{"compound": "Ru substituting for Al at the Σ5 (310)[001] symmetric tilt grain boundary in CsCl-type NiAl", "system": "1.29 solute atoms per nm²", "method": "RPBE", "remark": "not checked against measurements", "lowest segregation energy relative to the same kind of site in bulk NiAl (negative if bound) [eV]": -0.57}